{"formula": "dehydrated amorphous SiO₂ with 1.4 free OH groups per nm² and strained, exposed Si atoms", "case": "reaction O-H* + PCl3 → O-PCl2* + HCl, 1.45 nm² surface unit cell", "xc": "ωB97M-V//r²SCAN+rVV10", "remark": "r2SCAN+rVV10 missed its lab check on barriers; one patch of a glass that a learned potential made; the slab has a lower form", "activation barrier relative to the adsorbed state [eV]": 1.52, "transition-state energy relative to the separated reactants [eV]": 0.86}
{"formula": "H-covered Si(001)-2×1, strained by +1.5% in its plane", "case": "reaction PH3(g) + H* → PH2* + H2(g) (exchange with a surface group; the two bonds swap partners) at a surface Si atom, 2.44 nm² cell", "xc": "r²SCAN+rVV10", "remark": "not checked against measurements", "Ea from the adsorbed state [eV]": 2.14, "transition-state energy relative to the separated reactants [eV]": 1.91, "Eb,rev referenced to the adsorbed products [eV]": 2.21, "energetic span of the reaction path, desorption included (largest rise from any state to a later one) [eV]": 2.14}
{"formula": "H-covered Ge(001)-2×1, with its top layer of Si", "case": "reaction H* + H* → H2(g) (recombinative desorption; both atoms leave one Si atom) with both atoms from the first of two neighbouring top atoms that aren't dimerised (SiH-H and SiH-H), surface cell area 2.56 nm²", "xc": "ωB97M-V//r²SCAN+rVV10", "remark": "r2SCAN+rVV10 missed its lab check on barriers; the saddle covers only part of the step", "activation energy barrier (Ea) [eV]": 2.11, "Eb,rev referenced to the adsorbed products [eV]": 0.26}
{"formula": "β-Si₃N₄(0001) (F: 6.0 nm⁻², NH: 6.0 nm⁻²)", "case": "etch step (*N)2(*NH)SiF + HF(g) + HF(g) → (*N)2SiF2···*NH2 + HF(g) (HF adding across the Si-N back bond (to *NH), with a second HF as the proton's relay), 1.50 nm² supercell", "xc": "r²SCAN+rVV10", "remark": "this method missed its lab check on barriers; a lower path may exist", "Ea (from the adsorbed state) [eV]": 0.92, "transition-state energy relative to the separated reactants [eV]": 0.14, "reverse activation barrier with respect to the adsorbed final state [eV]": 0.45}